With r2SCAN+rVV10, we obtain for Zr2TiS5Se [Cm] a min. optical phonon freq. at Γ (imag. as negative) of 59.13 cm-1. Calculations on InGe2 [C2/m, monoclinic] with HISS (remark: doubtful) yield a min. optical phonon freq. at Γ (imag. as negative) of 47.61 cm-1. With DFT-r2SCAN, we obtain for MgSe [R3m] (+1.6% uniaxial strain along [1-100]) a min. optical phonon freq. at Γ (imag. as negative) of 52.55 cm-1, an orientation-averaged phonon thermal conductivity at 300 K of 20.58 W/m-K, a κ_L perpendicular to c at 300 K of 21.23 W/m-K, a phonon thermal conductivity along the c-axis at 300 K of 19.28 W/m-K and an average κ_L at 300 K (isotopically pure) of 22.74 W/m-K. With PET-OMat-S (machine-learned potential), we obtain for LaAlTe2 [Pm, monoclinic] (under uniaxial strain of -2.4% in the [001] direction) a min. optical phonon freq. at Γ (imag. as negative) of 72.90 cm-1. With DFT-PBEsol, we obtain for Zr4O [Pm-3m, cubic] a min. optical phonon freq. at Γ (imag. as negative) of 156.5 cm-1. Calculations on InGaAl4P2As4 [Cm, monoclinic] with DFT-r2SCAN yield a min. optical phonon freq. at Γ (imag. as negative) of 70.32 cm-1. With rev-vdW-DF2, we obtain for Pd2Si [Fm-3m, cubic] a min. optical phonon freq. at Γ (imag. as negative) of 185.5 cm-1. Calculations on KPH2 [Imm2, orthorhombic] with DFT-r2SCAN yield a min. optical phonon freq. at Γ (imag. as negative) of 108.0 cm-1. Calculations on LiIrSe2 [P-3m1, trigonal] with SevenNet-l3i5 (machine-learned potential) yield a min. optical phonon freq. at Γ (imag. as negative) of 103.7 cm-1. With DFT-PBEsol, we obtain for TaAu2Al [P63/mmc] a min. optical phonon freq. at Γ (imag. as negative) of 52.44 cm-1. With DFT-r2SCAN, we obtain for La2Pt4ZnAg3 [C222] (+1% biaxial strain in the (100) plane) a min. optical phonon freq. at Γ (imag. as negative) of 40.53 cm-1. With DFT-r2SCAN, we obtain for LuNbO4 [C2/m, monoclinic] a min. optical phonon freq. at Γ (imag. as negative) of 36.59 cm-1. With PET-OMat-S (machine-learned potential), we obtain for TiNb3C2N2 [P4/mmm] a min. optical phonon freq. at Γ (imag. as negative) of -100.9 cm-1. Calculations on RuCuIr2 [Fm-3m, cubic] with DFT (LDA) (remark: doubtful) yield a min. optical phonon freq. at Γ (imag. as negative) of 94.87 cm-1. With DFT-PBEsol, we obtain for Mo3AlCN [P-3m1, trigonal] a min. optical phonon freq. at Γ (imag. as negative) of -77.63 cm-1. Calculations on PbCdSn2Te4 [C2/m] with PET-OMat-S (machine-learned potential) yield a min. optical phonon freq. at Γ (imag. as negative) of 13.87 cm-1.